SrAu₆Ge₂ in P4/mmm
functional: r2SCAN
formation energy: -0.28 eV per atom